Simulation summary

Compound & Symmetry & System & Theory & Nearest-neighbor Cd-Sb distance (charge state 0) [Å] & off-center displacement of Cd (charge state 0) [Å] & Nearest-neighbor Cd-Sb distance (charge state -1) [Å] & off-center displacement of Cd (charge state -1) [Å] \\
\hline
GaAlSb2 & P-4m2 & Cd on Al's site, an ordered alloy & HSE06 hybrid DFT & 2.74 & 0.01 & 2.76 & 0.01 \\